InGaZnO4 in the amorphous phase, Zn atom (bonded to 4 O; 2.91 Å from the defect) at interstitial H (charge -1; as H on metal; nearest metals Ga at 1.7 Å, Zn at 1.8 Å, Ga at 2.9 Å, Zn at 2.9 Å and Ga at 3.2 Å) by r²SCAN (remark: such values missed their lab check; a learned potential made the glass; usually not the lowest form at this charge) -> nuclear quadrupole coupling constant C_Q of ⁶⁷Zn -23.2 MHz, asymmetry η_Q of the quadrupole coupling tensor 0.20